Simulation summary

At the MACE-MPA-0 (machine-learned potential) level, MnFe2Co9 (P4/mmm) shows a lowest optical-branch frequency at the BZ center (negative for an imaginary mode) of 100.4 cm^-1. At the MACE-MPA-0 (machine-learned potential) level, Ta$_2$S$_5$ (Pmmn) (remark: doubtful: it relaxed to a cell whose proportions differ from the given one's by over 8%) shows a lowest optical-branch frequency at the BZ center (negative for an imaginary mode) of 12.20 cm^-1.